rhombohedral PdNi [R-3m] by DFT-PBE -> computed Eg 0.00 eV
rhombohedral Li₂SbNbO₆ [R3] by MS2 -> computed Eg 3.11 eV
Pt10PbSnSi2 [Pmmm], +3.6% shear strain between [100] and [010] by DFT-PBEsol -> computed Eg 0.00 eV
orthorhombic Pt₃Fe [Cmmm], +4.5% biaxial strain in (001), no Poisson relaxation by LDA (VWN) -> computed Eg 0.00 eV